Calculations on the initial uptake of tetrakis(tert-butoxo)hafnium with no inhibitor on adsorbate-free Cu(111) paired with hydroxylated monoclinic-phase ZrO2(-111) bearing 4.5 bridging OH per square nanometre (under 10 Pa of precursor) with transition-state theory on optB88-vdW//r2SCAN+rVV10 (no better than guessing on published processes) (remark: r2SCAN+rVV10 missed its lab check on sticking probabilities; first steps on ideal surfaces, not a film's selectivity; the limits are for a further step that takes 1 s or no time; this approach missed its lab check on selectivity) yield a lower bound on log10(r_uptake on Cu(111) / r_uptake on ZrO2) at 250 °C of -4.0, a lower bound on log10(r_uptake on Cu(111) / r_uptake on ZrO2) at 350 °C of -6.5, an upper estimate of log10 of the uptake rate on Cu(111) relative to ZrO2 at 250 °C of -1.0 and an upper estimate of log10 of the uptake rate on Cu(111) relative to ZrO2 at 350 °C of -2.1.